DFT results

Calculations on CaBa2SbO5F in I4mm, #107 with diffusion Monte Carlo on cohesion (with LDA's fixed nodes, against r²SCAN) yield a correction by diffusion Monte Carlo to the cohesive energy of -0.04 eV per atom. With diffusion Monte Carlo on cohesion (with LDA's fixed nodes, against r²SCAN), we obtain for Cs2Al2O9P2 in P-1, #2 a correction by diffusion Monte Carlo to the cohesive energy of 0.00 eV per atom. With diffusion Monte Carlo on cohesion (with LDA's fixed nodes, against r²SCAN), we obtain for ZrAl2Y2Ba5O13 in P63/mmc, #194 a correction by diffusion Monte Carlo to the cohesive energy of 0.01 eV per atom. Calculations on the barium calcium magnesium phosphide BaCaMgP2 in Cmc21, #36 with diffusion Monte Carlo on cohesion (with LDA's fixed nodes, against r²SCAN+rVV10) yield a correction by diffusion Monte Carlo to the cohesive energy of -0.35 eV per atom. With diffusion Monte Carlo on cohesion (with LDA's fixed nodes, against r²SCAN), we obtain for the lithium beryllium chloride Li2BeCl4 in Pnma, #62 a correction by diffusion Monte Carlo to the cohesive energy of 0.00 eV per atom. With diffusion Monte Carlo on cohesion (with LDA's fixed nodes, against r²SCAN), we obtain for the calcium zirconium fluoride Ca2ZrF8 in I-42m, #121 a correction by diffusion Monte Carlo to the cohesive energy of -0.03 eV per atom. Calculations on Na2MgS2O8 in P-3, #147 with diffusion Monte Carlo on cohesion (with LDA's fixed nodes, against r²SCAN) yield a correction by diffusion Monte Carlo to the cohesive energy of -0.07 eV per atom. Calculations on the lithium zinc nitride LiZnN in F-43m, #216 with diffusion Monte Carlo on cohesion (with LDA's fixed nodes, against r²SCAN) yield a correction by diffusion Monte Carlo to the cohesive energy of 0.01 eV per atom. Calculations on AlMgON in Pca21, #29 with diffusion Monte Carlo on cohesion (with LDA's fixed nodes, against r²SCAN) yield a correction by diffusion Monte Carlo to the cohesive energy of 0.00 eV per atom. Calculations on painite (CaAl9ZrO18B) with diffusion Monte Carlo on cohesion (with LDA's fixed nodes, against r²SCAN) yield a correction by diffusion Monte Carlo to the cohesive energy of 0.00 eV per atom. With diffusion Monte Carlo on cohesion (with LDA's fixed nodes, against r²SCAN+rVV10), we obtain for AsSCl in P21/c a correction by diffusion Monte Carlo to the cohesive energy of -0.13 eV per atom. With diffusion Monte Carlo on cohesion (with LDA's fixed nodes, against r²SCAN+rVV10), we obtain for Ba2NF in R-3m, #166 a correction by diffusion Monte Carlo to the cohesive energy of -0.25 eV per atom.